{"compound": "monoclinic NbV3O8", "space_group": "Pm", "method": "DFT (PBEsol)", "remark": "doubtful: the cell and its end members may not have kept one structure", "energy relative to the composition-weighted average of VO2 and NbO2 in their Pnma forms [meV per atom]": -23.29}